Simulation summary

We ran harmonic transition-state theory on optB88-vdW//rev-vdW-DF2 on the reaction SiH3* → SiH2* + H* on Rh(111) (remark: the same calculation in rev-vdW-DF2 missed its lab check on barriers; a bond is so stretched that an adsorbate may be little more than its pieces; no saddle, as the path falls straight to the products; a reactant or product has no intact minimum; further bonds break past the saddle) and found that its log10(k$_{rev}$/s⁻¹) at 300 °C, per site at unit coverages is 6.5.

When the reaction Al(acac)(CH3)* → Al(acac)* + CH3* on Al/Co-terminated CoAl(110) (acac: acetylacetonate) is calculated with harmonic transition-state theory on rev-vdW-DF2 (remark: this method missed its lab check on barriers), the log10(k$_{rev}$/s⁻¹) at 300 °C, per site at unit coverages is 8.9.

We ran harmonic transition-state theory on RPBE//rev-vdW-DF2 on the decomposition of surface-bound SiF$_3$CH$_3$ to surface-bound SiF$_2$CH$_3$ and fluorine adatom on W(110) (remark: DFT didn't follow the whole path) and found that its log10(k$_{rev}$/s⁻¹) at 300 °C, per site at unit coverages is 4.8 and its base-10 logarithm of the reactive sticking coefficient at 300 °C is -11.5.

We ran harmonic transition-state theory on optB88-vdW//rev-vdW-DF2 on the TiI4* + SiH3* → TiI3* + SiH3I* step on the (111) surface of C54-phase TiSi2 with Si termination (remark: the same calculation in rev-vdW-DF2 missed its lab check on barriers; a pose with a barely broken bond is lower) and found that its log10(k$_{rev}$/s⁻¹) at 300 °C, per site at unit coverages is 7.0.

When RuO$_3$* → RuO$_2$* + O* on Ru(0001) precovered with 15.7 Si/nm² (1.02 nm² of surface per periodic cell) is calculated with harmonic transition-state theory on optB88-vdW//rev-vdW-DF2 (remark: the same calculation in rev-vdW-DF2 missed its lab check on clean surfaces' barriers; the barrier may be far too high, as the path may not begin at the reactant's lowest pose; the layer is metastable; only an estimate, as no saddle converged), the log10(k$_{rev}$/s⁻¹) at 300 °C, per site at unit coverages is 0.1 and the base-10 logarithm of the reactive sticking coefficient at 300 °C is 0.0.

When the decomposition of chemisorbed or physisorbed Si$_3$H$_8$ to surface-bound SiH$_3$SiHSiH$_3$ and H on Co/Si-terminated CoSi$_2$(110) is calculated with harmonic transition-state theory on r2SCAN+rVV10//rev-vdW-DF2 (remark: the same calculation in rev-vdW-DF2 missed its lab check on barriers; an adsorbate has partly split; a lower path, on which other bonds change too, may exist; it probably has a faster way to split; only an estimate, as no saddle converged; a reactant or product has no intact minimum), the log10(k$_{rev}$/s⁻¹) at 300 °C, per site at unit coverages is -11.5.

When the reaction of adsorbed Ti(CH$_3$CH(CH$_2$)CH$_3$)Br$_3$ with adsorbed H to give adsorbed TiBr$_3$ and CH$_3$CH(CH$_3$)CH$_3$ on Al-terminated Al$_3$Ti(110) is calculated with harmonic transition-state theory on RPBE//rev-vdW-DF2 (remark: the program warned about an electronic state), the log10(k$_{rev}$/s⁻¹) at 300 °C, per site at unit coverages is -0.9.

We ran harmonic transition-state theory on rev-vdW-DF2 on SiFI(ads) → SiF(ads) + I(ads) on Si-terminated tetragonal WSi$_2$(112) (remark: this method missed its lab check on barriers; the surface itself rearranges; the saddle is mainly another motion than the bond's breaking) and found that its log10(k$_{rev}$/s⁻¹) at 300 °C, per site at unit coverages is 9.8.

When SiO_ads → O_ads + Si_ads on Si-precovered Mo(110), with 16.9 × 10^14 Si atoms/cm² already on the surface (1.12 nm² of surface per periodic cell) is calculated with harmonic transition-state theory on RPBE//rev-vdW-DF2 (remark: the surface itself rearranges; the layer rearranges into a higher form than its reference, and a lower one may exist; the barrier may be too high, as the path starts above the reactants' lowest state), the log10(k$_{rev}$/s⁻¹) at 300 °C, per site at unit coverages is 5.2.

When the reaction Mo(N(CH3)2)4* → Mo(N(CH3)2)3* + N(CH3)2* on Si-terminated tetragonal MoSi2(112) precovered with 15.7 Si per nm² (1.65 nm² of surface per periodic cell) is calculated with harmonic transition-state theory on r2SCAN+rVV10//rev-vdW-DF2 (remark: the same calculation in rev-vdW-DF2 missed its lab check on clean surfaces' barriers; the surface itself rearranges; an adsorbed state may be short-lived; the layer rearranges into a lower form than its reference; the barrier may be too high, as the path starts above the reactants' lowest state; the search may have missed a lower arrangement of the layer; the layer is metastable), the log10(k$_{rev}$/s⁻¹) at 300 °C, per site at unit coverages is -5.8.

When the decomposition of surface-bound SiH$_2$F to surface-bound SiHF and hydrogen adatom on Ir(211) is calculated with harmonic transition-state theory on optB88-vdW//rev-vdW-DF2 (remark: the same calculation in rev-vdW-DF2 missed its lab check on barriers; the saddle is mainly another motion than the bond's breaking), the log10(k$_{rev}$/s⁻¹) at 300 °C, per site at unit coverages is 0.5.

When CH$_3$C(C)CH$_2$* → CH$_2$CC* + CH$_3$* on the Mo/N-terminated β-Mo$_2$N(001) surface is calculated with harmonic transition-state theory on rev-vdW-DF2 (remark: this method missed its lab check on barriers; the program warned about an electronic state), the log10(k$_{rev}$/s⁻¹) at 300 °C, per site at unit coverages is 4.1.

We ran harmonic transition-state theory on RPBE//rev-vdW-DF2 on the reaction Al(CH3CH(CH2)CH3)2* + CuI* → Al(CH3CH(CH2)CH3)2I* + Cu* on Al-terminated θ-CuAl2(001) (remark: the surface itself rearranges; the barrier may be too low, as DFT didn't follow the whole path) and found that its log10(k$_{rev}$/s⁻¹) at 300 °C, per site at unit coverages is 5.7.

We ran harmonic transition-state theory on r2SCAN+rVV10//rev-vdW-DF2 on the reaction CH2N* → CH2* + N* on Si-terminated PtSi(011) (axes b < a < c) (remark: the same calculation in rev-vdW-DF2 missed its lab check on barriers; the surface itself rearranges; a lower minimum than the products' lies just after the saddle; a much lower path may exist) and found that its log10(k$_{rev}$/s⁻¹) at 300 °C, per site at unit coverages is 2.1.

When the decomposition of chemisorbed or physisorbed CH$_3$N to surface-bound CH$_3$ and N on Si/Ti-terminated Ti$_5$Si$_3$(0001) is calculated with harmonic transition-state theory on RPBE//rev-vdW-DF2 (remark: its magnetic state may differ from rev-vdW-DF2's; the program warned about an electronic state), the log10(k$_{rev}$/s⁻¹) at 300 °C, per site at unit coverages is -7.9.

When the reaction NbI* → Nb* + I* on Si-terminated NbSi2(10-12) is calculated with harmonic transition-state theory on RPBE//rev-vdW-DF2 (remark: the surface itself rearranges), the log10(k$_{rev}$/s⁻¹) at 300 °C, per site at unit coverages is 11.7.

When the elementary step *BN → *B + *N on the Si-terminated (111) surface of NiSi$_2$ is calculated with harmonic transition-state theory on rev-vdW-DF2 (remark: this method missed its lab check on barriers; the surface itself rearranges; a lower minimum than the products' lies just after the saddle), the log10(k$_{rev}$/s⁻¹) at 300 °C, per site at unit coverages is 11.0.

We ran harmonic transition-state theory on RPBE//rev-vdW-DF2 on SiIOC(CH$_3$)(CHC(CH$_3$)(O))* → acac* + SiI* on Co/Si-terminated CoSi(100) (acac: acetylacetonate) (remark: the saddle has no imaginary mode on a rigid slab; close to its periodic image, so may depend on the cell's size; the barrier may be too low, as DFT didn't follow the whole path) and found that its log10(k$_{rev}$/s⁻¹) at 300 °C, per site at unit coverages is 5.7.

When the reaction Ni(tmeda)(C2H4)Cl* → Ni(tmeda)Cl* + C2H4* on Al/Ni-terminated NiAl(110) (tmeda: tetramethylethylenediamine) is calculated with harmonic transition-state theory on optB88-vdW//rev-vdW-DF2 (remark: the same calculation in rev-vdW-DF2 missed its lab check on barriers; only an estimate, as no saddle converged), the log10(k$_{rev}$/s⁻¹) at 300 °C, per site at unit coverages is 10.6.

We ran harmonic transition-state theory on r2SCAN+rVV10//rev-vdW-DF2 on Al(CH3CH(CH2)CH3)2(ad) + TiI4(ad) → Al(CH3CH(CH2)CH3)2I(ad) + TiI3(ad) on γ-TiAl(110) (Al-terminated) (remark: the same calculation in rev-vdW-DF2 missed its lab check on barriers; the energy of spin polarization is rev-vdW-DF2's; the program warned about an electronic state; close to its periodic image, so may depend on the cell's size; no saddle was found on the path; the slab's lower magnetic state isn't used) and found that its log10(k$_{rev}$/s⁻¹) at 300 °C, per site at unit coverages is 0.1.

When *CH$_3$C(CH$_3$)NH → *CH$_3$C(CH$_3$)N + *H on Al$_3$Ta(110) (Al-terminated) is calculated with harmonic transition-state theory on optB88-vdW//rev-vdW-DF2 (remark: the same calculation in rev-vdW-DF2 missed its lab check on barriers; a structure isn't fully relaxed; the program warned about an electronic state; a lower minimum than the products' lies just after the saddle), the log10(k$_{rev}$/s⁻¹) at 300 °C, per site at unit coverages is 0.8.